First-principles data

With hybrid DFT (HSE06), we obtain for C11b Ti2Pd (-2.25% [100] uniaxial strain) a near-Fermi-level density of states (DOS, window half-width ≈ 0.2 eV) of 0.499 states/eV per atom, an average v_F of 5.409 10⁵ m/s, a strain energy per atom of 4.996 meV/atom and a uniaxial stress (+ tensile, − compressive) of -3.731 GPa.
Calculations on rock salt indium arsenide (No. 225) with optB88-vdW yield a near-Fermi-level density of states (DOS, window half-width ≈ 0.2 eV) of 0.636 states/eV per atom and an average v_F of 7.869 10⁵ m/s.
With rVV10, we obtain for Hf2ZrS4Se2 (P3m1) an E_form of -1.56 eV/atom.
With DFT (r2SCAN), we obtain for HfMn2O6 (P-31m) (remark: not the ground state; doubtful) an electron band mass of 0.88 m₀.
Calculations on the Ba-Sr-Pt-Ni compound BaSr3Pt4Ni4 (No. 25) with DFT (PBEsol) yield a near-Fermi-level density of states (DOS, window half-width ≈ 0.4 eV) of 0.663 states/eV per atom, a Hill-averaged shear modulus G_H of 44.15 GPa, a modulus of elasticity (Hill average) of 116.8 GPa, a highest Γ-point phonon frequency of the simulation cell of 202.9 cm^-1, a ΔE_mix vs. Imma SrPtNi and Imma BaPtNi of 6.240 meV/atom and a Poisson's ratio (Hill) of 0.323.
Calculations on Sc2ZnO4 (scandium zinc oxide) (No. 160) (at 12 gigapascals) with PET-OMat-S (machine-learned potential) yield an atomic volume of 11.7 Å³/atom.
With DFT (r2SCAN), we obtain for the Y-V-Ir compound Y2VIr3 (No. 166) an E_form of -0.89 eV/atom.
Calculations on YInW2O8 (yttrium indium tungsten oxide) (No. 164) with DD-r2SCANH (remark: doubtful: the result may owe much to the strain of another method's geometry) yield a theoretical E_g of 6.54 eV.
With HSE12, we obtain for YZnGa (P63mc) (at 12 GPa) a minimum optical phonon frequency ω_min at the Γ point (imaginary modes negative) of 139.6 cm^-1.
Calculations on the Y-Cu-In compound YCuIn (No. 194) with DFT (r2SCAN) yield an elastic stiffness c33 of 93.02 GPa, an elastic stiffness c44 of 48.73 GPa, a direction-averaged Drude plasma frequency of 5.025 eV, an ab-plane unscreened plasma frequency of 4.043 eV, a c-axis Drude plasma frequency of 6.562 eV and a direction-averaged ρλ of 12.94 10⁻¹⁶ Ω m².
Calculations on the Ta-Mo compound TaMo8 (No. 139) with DFT (r2SCAN) yield a lattice parameter a of 9.498 Å, a c lattice constant of 3.165 Å, a density ρ of 11.03 g/cm3, a mean NN distance of 2.718 Å, a shortest Mo–X distance (X in the first shell) of 2.692 Å and a distance from Mo to its farthest first-shell neighbor of 2.767 Å.
With vdW-DF-cx, we obtain for RaCaSe2 (radium calcium selenide) (No. 166) an atomic volume of 31.7 Å³/atom.
With DFT (PBEsol), we obtain for HfWVN3 (Imm2) a near-Fermi-level density of states (DOS, window half-width ≈ 0.2 eV) of 0.462 states/eV per atom.
With DFT (PBEsol), we obtain for AgYTe2 (silver yttrium telluride) (No. 160) a theoretical E_g of 0.46 eV.
With DFT (PBEsol), we obtain for In4SbBi3 (P-43m) an E_form of 0.03 eV/atom.
With DFT (r2SCAN), we obtain for CaScAu2Ga2 (P-3m1) (at 2 GPa) a lattice parameter a of 4.451 Å, a c lattice constant of 6.851 Å, a density ρ of 8.734 g/cm3, a mean NN distance of 2.744 Å, a shortest Sc–X distance (X in the first shell) of 2.947 Å and a distance from Sc to its farthest first-shell neighbor of 2.957 Å.
Calculations on Y2SiC2N6 (C2/m) with DFT (r2SCAN) yield a density ρ of 3.554 g/cm3, a mean NN distance of 1.502 Å, a lattice parameter a of 14.20 Å, a cell parameter along the b axis of 3.707 Å, a c lattice constant of 5.588 Å and a conventional unit-cell parameter β of 93.80 degrees.
Calculations on Ca2CdSeO6 (R-3) with DFT (r2SCAN) yield a static k value of 17.4.
Calculations on Ga4Al2N4SbP (Cm) (+3% biaxial strain in the (100) plane) with hybrid DFT (HSE06) yield a near-Fermi-level density of states (DOS, window half-width ≈ 0.4 eV) of 0.054 states/eV per atom, a strain energy per atom of 24.35 meV/atom and an average in-plane normal stress (+ tensile, − compressive) of 8.437 GPa.
Calculations on AgPd3AuSn (P1) with PET-OMat-S (machine-learned potential) yield a shear sound speed (polycrystalline) of 1.586 km s⁻¹ and a θ_D^el of 207.6 K.
Calculations on AgHgPSe4 (No. 7) with DFT (PBEsol) yield an electron band mass of 0.10 m₀.
Calculations on antifluorite Li2Te (Fm-3m) (-1.5% biaxial strain in the (001) plane, other dimensions held) with rev-vdW-DF2 yield a strain energy per atom of 2.209 meV/atom and an average in-plane normal stress (+ tensile, − compressive) of -1.069 GPa.
With DFT (r2SCAN), we obtain for the Ca-Ga-Al compound CaGa3Al4 (No. 123) an E_form of -0.20 eV/atom.
With DFT (LDA), we obtain for the Zr-Ni-In compound ZrNi2In3 (No. 191) a near-Fermi-level density of states (DOS, window half-width ≈ 0.2 eV) of 0.506 states/eV per atom.